Computed values

RPBE on rescaled r2SCAN geometries predicts that the Si-Cl pair (Si on Ru's site and Cl off-centre on a vacant Ru site) in Ru in P63/mmc (96-site supercell, 3.61 Å apart, on lattice sites 3.79 Å apart, sharing 2 host neighbours, Cl beside 3 Ru) (remark: the same calculation in r2SCAN missed its lab check on indium's pairs in Cu and Ag; may include binding to the vacancy beside Cl; the interaction reaches far, so further shells and periodic images may matter) has a binding energy (positive for attraction) of -0.077 eV.